First-principles data

Experimentally, BaCO3 (witherite, Pnma) has a formation enthalpy of -1216.3 kJ/mol (298 K). According to DFT (r2SCAN), BaCO3 (P-6c2) has a ΔHf of -2.29 eV/atom.

According to r²SCAN+rVV10, SiS3 (P2_1/c) has a ΔHf of -0.48 eV/atom.

At the r²SCAN+rVV10 level, MoIrO5 (P2_1/c) shows a ΔHf of -1.54 eV/atom.

According to r²SCAN+rVV10, CuC (P-3m1) has a ΔHf of 0.07 eV/atom.